First-principles data

The (100) facet of monoclinic Rh2Ca2Sb (C2/c, #15) (9.6 Å thick) was studied in DFT-PBEsol, where its electronic density of states near the Fermi level (within about 0.2 eV) equals 0.410 states/eV per atom.
The (110) facet of tetragonal Al3Mn4Ta (P4/mmm, #123) (6.3 Å thick) was studied in DFT-r2SCAN (remark: doubtful), where its electronic density of states near the Fermi level (within about 0.2 eV) equals 0.610 states/eV per atom and its degree of spin polarisation around E_F equals -42.78 %.
The (11-20) facet of hexagonal AlTi4SiC2 (P-6m2, #187) (6.1 Å thick) was studied in HSE12, where its electronic density of states near the Fermi level (within about 0.2 eV) equals 0.347 states/eV per atom.
The (110) facet of tetragonal InAgAu (I4mm, #107) (9.0 Å thick) was studied in HISS (remark: doubtful), where its electronic density of states near the Fermi level (within about 0.2 eV) equals 0.212 states/eV per atom.
Within WC, the (001) facet of tetragonal WTa2 (I4/mmm, #139) (4.9 Å thick) (remark: doubtful) is found to have an electronic density of states near the Fermi level (within about 0.2 eV) of 0.750 states/eV per atom.
Within DFT-PBEsol, the (311) facet of L12 Co3V (4.2 Å thick) (remark: doubtful: the cells may differ in a second way, such as a distortion that only some of them made, so their differences needn't come from the stated change) is found to have an electronic density of states near the Fermi level (within about 0.2 eV) of 1.255 states/eV per atom, a degree of spin polarisation around E_F of -44.49 % and a largest single-site spin moment (m_max) of 1.282 Bohr magnetons.
A (110) thin film of NbTi2Sb (approximately 10 Å thick, indexed in the ordered unit cell, with Bi on the outermost Sb sites) was studied in WC, where its electronic density of states near the Fermi level (within about 0.2 eV) equals 0.934 states/eV per atom.
Within DFT-HSE06, the (001) facet of orthorhombic Al2AuCa (Cmcm, #63) (3.5 Å thick) is found to have an electronic density of states near the Fermi level (within about 0.2 eV) of 0.635 states/eV per atom.
Within v2-sregTM, the (010) facet of monoclinic AgAu3Sr2 (Cm, #8) (9.4 Å thick) is found to have an electronic density of states near the Fermi level (within about 0.2 eV) of 0.403 states/eV per atom.
Within BEEF-vdW, cubic GaCoGe (F-43m, #216) is found to have an electronic density of states near the Fermi level (within about 0.2 eV) of 0.640 states/eV per atom and an average Fermi velocity of 6.000 10⁵ m/s.
Within r2SCAN+D3(BJ)-ATM, the (11-20) facet of hexagonal PdTi2N (P63/mmc, #194) (5.9 Å thick) is found to have an electronic density of states near the Fermi level (within about 0.2 eV) of 0.928 states/eV per atom.
The (110) surface of CeSi2 (I41/amd) (5.7 Å film) was studied in BEEF-vdW (remark: doubtful: the average over energy may be far from the value at the Fermi level itself, and can even change the other way), where its electronic density of states near the Fermi level (within about 0.2 eV) equals 2.725 states/eV per atom.
Within r2SCAN+D3(BJ), tetragonal Pt4Si (P4/nmm, #129) (remark: doubtful) is found to have an electronic density of states near the Fermi level (within about 0.2 eV) of 0.523 states/eV per atom.
Within DFT-HSE06, the (100) surface of CaAuAl (P4/nmm) (19.3 Å film) is found to have an electronic density of states near the Fermi level (within about 0.2 eV) of 0.390 states/eV per atom.
hexagonal IrLa (P63/mmc, #194) was studied in vdW-DF-cx, where its electronic density of states near the Fermi level (within about 0.2 eV) equals 0.356 states/eV per atom and its average Fermi velocity equals 5.076 10⁵ m/s.
The (001) facet of monoclinic Pd2AsTe (P21/c, #14) (8.6 Å thick) was studied in HSE12s, where its electronic density of states near the Fermi level (within about 0.2 eV) equals 0.320 states/eV per atom.